First-principles data

formula	symmetry	system	experimental value	theory	remark	result
cubic TlVBr6	F-43m, No. 216	-	-	HSE06	-	photon energy at which the absorption coefficient reaches 10 μm⁻¹ 1.796 eV; reflectivity R(λ = 589 nm) 38.12 %; absorption index k at 589 nm 1.979; refractive index at 193 nm 1.526; absorption index k at 193 nm 1.318
Cu8InSn2	C2/m	-	-	GGA-PBEsol	-	average Cu-site bond length (12 nearest neighbors) 2.713 angstrom
tetragonal ScNiNSe	P4/mmm, No. 123	-	-	GGA-PBEsol	-	electronic DOS in a window of about ±0.4 eV centered on the Fermi energy 0.535 states/eV per atom
tetragonal SrAg4	I4/mmm, No. 139	under biaxial strain of +1.6% in the (100) plane	-	PBEsol+SOC	-	electronic DOS in a window of about ±0.2 eV centered on the Fermi energy 0.376 states/eV per atom
Ba3Mn2O3S4	P63	-	-	GGA-PBEsol	-	V/N 21 Å^3/atom
trigonal ZnSc2GeO6	P-3m1, No. 164	-	-	SevenNet-l3i5+D3(BJ) (machine-learned potential)	without LO-TO splitting	top zone-centre optical mode 760 1/cm
alpha-Zn3P2	-	under biaxial strain of -3% in the (001) plane	unstrained Zn3P2 (P42/nmc): band gap = 1.5 eV (300 K, direct)	mBJ	-	calculated electronic band gap 1.1 eV
AgCu2I4	P-42m	-	-	MACE-MPA-0 (machine-learned potential)	-	VRH shear modulus G 6.85 GPa; isotropic Young's modulus in the Voigt–Reuss–Hill (VRH) scheme 18.25 GPa; elastic constant C11 24.32 GPa; elastic constant C12 17.21 GPa; elastic constant C13 14.65 GPa; elastic constant C33 21.38 GPa